First-principles data

amorphous SiO2 surface bearing 4.1 OH groups per nm², MoCl5 adsorbed on a full inhibitor layer of bis(dimethylamino)dimethylsilane (bound by SiMe2(NMe2)2 + H* → SiC4H12N* + C2H7N; 2.1 per nm²), 1.45 nm² slab cell, gas phase at 10 Pa by transition-state theory on HSE06-D3(BJ)//r²SCAN+rVV10 (remark: not checked against measurements; one patch of a glass that a learned potential made; the slab has a lower form; with estimated vibrations) -> log10(θ) at adsorption-desorption equilibrium for the intact molecule, 400 °C, reactions ignored -7.4